DFT results

As4Te3 [R-3m] (-1.6% (0001) biaxial strain) was studied in PET-OMAD-S (machine-learned potential) (remark: doubtful: it relaxed to a cell whose proportions differ from the given one's by over 8%), where its E_strained − E_unstrained equals 3.130 meV per atom and its ⟨σ_∥⟩ (tension positive) equals -1.225 GPa.
Ta4V2FeRu [P4/mmm] was studied in PBEsol, where its electronic DOS in a window of about ±0.4 eV centered on the Fermi energy equals 0.714 states/eV per atom, its spin polarisation near the Fermi level equals 5.11 % and its maximum atom-resolved spin moment equals 0.573 μ_B.
Within rSCAN, C4H4Cl2 [P-1] is found to have a m_h* (harmonic average over directions) of 3.481 m₀.
Within r²SCAN, SnPtNi6 [P4/mmm] is found to have an electronic DOS in a window of about ±0.4 eV centered on the Fermi energy of 0.959 states/eV per atom, a spin polarisation near the Fermi level of -47.77 % and a maximum atom-resolved spin moment of 0.849 μ_B.
C5H10N2Te2 [C2/c] (at 6 GPa) was studied in r2SCAN+D4, where its m_h* (harmonic average over directions) equals 0.716 m₀.
Within bond-order (force field), zinc telluride [P6_422] (-3% biaxial strain parallel to (10-10), zero out-of-plane strain) is found to have an E_strained − E_unstrained of 24.95 meV per atom and a ⟨σ_∥⟩ (tension positive) of -5.793 GPa.
La2Pd2Au3 [C2/m] (-0.75% biaxial strain in the (010) plane) was studied in r²SCAN, where its electronic DOS in a window of about ±0.2 eV centered on the Fermi energy equals 0.415 states/eV per atom, its E_strained − E_unstrained equals 0.715 meV per atom and its ⟨σ_∥⟩ (tension positive) equals -0.706 GPa.
Within LDA, YNi4B [P6/mmm] (-0.5% (0001) biaxial strain) is found to have an electronic DOS in a window of about ±0.4 eV centered on the Fermi energy of 0.584 states/eV per atom.